First-principles data

oxygen on a monolayer of Ru on Rh on Ru(0001) was studied in BEEF-vdW (Quantum ESPRESSO, free layers: 2, k points: 12, layers: 4), where its Ead of O at 1/4 ML coverage equals -2.78 eV and its work-function change Δφ at 1/4 monolayer equals 0.31 eV. Within BEEF-vdW (VASP, free layers: 2, k points: 12, layers: 6, spin orbit: False), O* on the Os(0001)-supported Rh monolayer with -1.3% applied strain is found to have an Ead of O at 1/4 ML coverage of -1.78 eV and an out-of-plane O vibration frequency at 1/4 monolayer of 449 1/cm. O2 on Rh(111), with oxygen at 3/8 ML, away from the pair was studied in BEEF-vdW (VASP, free layers: 2, k points: 12, layers: 4), where its activation energy for O2 dissociation equals 0.00 eV, its dissociative adsorption energy of O2 equals -1.96 eV and its electron work function prior to the arrival of O2 equals 6.29 eV. oxygen on Pd(111) at +3% strain was studied in the mean of r2SCAN and BEEF-vdW, where its Ead of O at 1/4 ML coverage equals -1.51 eV, its ΔE_ads(O, 1/4 → 1/2 ML) equals -0.86 eV, its O adsorption energy (θ = 1/2 → 1 ML) equals 0.26 eV, its work-function change Δφ at 1/4 monolayer equals 0.57 eV, its out-of-plane O vibration frequency at 1/4 monolayer equals 406 1/cm and its E(swapped) − E(unswapped) for the top two layers under oxygen equals 0.00 eV per atom.